## Hg2ZnS2Se (P3m1), (11-20) surface, 6.2 Å film
PET-OMat-S+D3(BJ) (machine-learned potential) results
surface energy σ: 0.38 J m⁻²

## InP, (110) facet, 10.3 Å film
PBE+D3 results
remark: doubtful: it includes the strain energy of another functional's geometry
surface energy σ: 0.81 J m⁻²
experiment: surface energy 0.86 J/m² (single crystal, (110) face, indentation bend fracture)

## ordered Sn0.5Ge0.5S0.5Te0.5 (No. 160), (11-20) facet, 8.2 Å film
DFT (PBE) results
remark: doubtful: it includes the strain energy of another functional's geometry
surface energy σ: 0.15 J m⁻²

## MgCd2Te3 (No. 156), (11-20) facet, 7.0 Å film
r2SCAN+D4 results
remark: doubtful: it includes the strain energy of another functional's geometry
surface energy σ: 0.39 J m⁻²

## BCT-ZnO, (110) facet, 5.9 Å film
DFT (r2SCAN) results
surface energy σ: 1.08 J m⁻²

## PbSnSe2 (R-3m), (11-20) surface, 17.3 Å film
SevenNet-l3i5 (machine-learned potential) results
surface energy σ: 0.24 J m⁻²

## 2H-LiNbS2, (11-20) facet, 5.0 Å film
DFT (PBE) results
remark: doubtful: it includes the strain energy of another functional's geometry
surface energy σ: 1.35 J m⁻²

## gamma-CuI (No. 216), (110) facet, 18.9 Å film
DFT (r2SCAN) results
remark: doubtful: it includes the strain energy of another functional's geometry
surface energy σ: 0.14 J m⁻²